Calculated properties

Within PBEsol on rescaled r2SCAN geometries, cleavage along the (01-11) plane of SiO2 (silicon dioxide) (space group P3121) (alpha-quartz lattice, cleavage through a 0.94 Å gap between atomic planes, exposing oxygen on both faces) (remark: not checked against measurements; the indices depend on the axes' setting, which may be turned 180° about c from the usual one) is found to have an ideal work of separation W_sep to create two unrelaxed surfaces of 5.52 J/m2 and a maximum traction under rigid separation (estimated at the r2SCAN peak-traction opening) of 42.2 GPa.

Within DFT-r2SCAN, cleavage on the (10-10) plane of Pd2Si (space group P-62m) (Fe2P-type structure, cut between atomic planes 1.49 Å apart, with Pd and Si outermost on one side and Pd on the other) (remark: not checked against measurements) is found to have an ideal work of separation W_sep to create two unrelaxed surfaces of 3.75 J/m2, a theoretical cohesive strength for rigid-block separation of 24.5 GPa, a separation δ at maximum traction of 0.6 Å and an unrelaxed cleavage energy per broken bond of 0.53 eV.